Simulation summary

r2SCAN with HSE06 band edges run on BaSi6ON8 [#44], O-site F (remark: further charges may be stable) finished: peak emission energy Eem for hole capture at charge -1 (if radiative) = 0.91 eV